## indium gallium aluminum oxide (InGaAl2O6) in No. 8
GLLB-SC results
average electron effective mass: 0.36 m_0

## cubic BTO, uniaxially strained by +1.5% along [110]
DFT-r2SCAN results
average electron effective mass: 0.62 m_0
experiment: unstrained BaTiO3 (P4mm): electron mass = 6.5 m_e

## Ga5Al3Se8 in P3m1, +2% biaxial strain in the (0001) plane
r²SCAN+rVV10 results
average electron effective mass: 0.52 m_0

## Cd3 Mg1 S2 Se2 in No. 38, -2.4% equibiaxial strain in (010)
DFT-r2SCAN results
average electron effective mass: 0.16 m_0

## MgSO4 (magnesium sulfate) in No. 63, -1.5% equibiaxial strain in (001)
LAK results
average electron effective mass: 0.48 m_0

## YTaO4 (yttrium tantalate) in No. 65
DFT-PBE results
remark: doubtful
average electron effective mass: 0.88 m_0

## chalcostibite-type copper antimony diselenide, +3% (001) biaxial strain, out-of-plane dimension fixed
GLLB-SC results
average electron effective mass: 0.37 m_0

## scandium barium niobium oxide (ScBa2NbO6) in No. 123, +4.5% (001) biaxial strain, out-of-plane dimension fixed
DFT-PBE results
remark: doubtful
average electron effective mass: 0.50 m_0

## yttrium gallium aluminum nitride (YGaAl2N4) in No. 12, uniaxially strained by +1% along [100]
DFT (LDA) results
average electron effective mass: 0.43 m_0

## magnesium gallium aluminum selenide (MgGaAlSe4) in No. 82, pressurized to 2 GPa
DFT (LDA) results
average electron effective mass: 0.19 m_0

## AlGaP2 in P3m1
DFT-PBE results
average electron effective mass: 0.35 m_0

## indium aluminum oxide (InAlO3) in No. 155, +1.6% (11-20) biaxial strain, out-of-plane dimension fixed
DFT-PBEsol results
average electron effective mass: 0.25 m_0

## ordered Al0.75In0.25P in No. 215, +0.5% equibiaxial strain in (001)
GLLB-SC results
average electron effective mass: 0.37 m_0

## Bi1 Ge1 S4 Sc1, 2D form
DFT-PBEsol results
average electron effective mass: 0.35 m_0

## aluminum gallium oxide (AlGaO3) in No. 161, +2.4% equibiaxial strain in (0001)
DFT-r2SCAN results
average electron effective mass: 0.33 m_0

## C-type yttria, +2.4% equibiaxial strain in (001)
DFT-r2SCAN results
average electron effective mass: 0.53 m_0